Relaxed structures from a DFT study of the gas-phase insertion RhH(CO)4 + GeH2 → Rh(GeH3)(CO)4

They can include metastable forms and fragments. Learned potentials proposed many of the starting structures.

A free molecule (4 C, 1 Ge, 3 H, 4 O and 1 Rh atoms, singlet), relaxed in ωB97X-D3(BJ):
13
pbc="F F F"
Rh 0.071 0.593 0.235
C 1.682 0.581 -0.869
O 2.617 0.557 -1.517
C 0.106 -0.343 1.948
O 0.124 -0.904 2.938
C -1.653 0.887 -0.632
O -2.658 1.041 -1.144
C 0.29 2.41 0.952
O 0.416 3.459 1.365
Ge -0.203 -1.69 -0.668
H 0.996 -2.578 -0.29
H -0.31 -1.663 -2.204
H -1.478 -2.351 -0.114

The reactants' complex (4 C, 1 Ge, 3 H, 4 O and 1 Rh atoms, singlet), relaxed in ωB97X-D3(BJ):
13
pbc="F F F"
Rh -0.175 0.479 0.167
C -1.529 0.804 -1.213
O -2.348 0.999 -1.971
C -0.154 2.145 1.288
O -0.181 3.059 1.956
C 0.698 -0.847 1.298
O 1.218 -1.469 2.093
C 1.418 0.804 -1.009
O 2.309 0.943 -1.69
H -1.435 0.031 0.993
Ge -0.349 -1.988 -1.146
H -0.696 -2.762 0.196
H 1.223 -2.198 -0.96
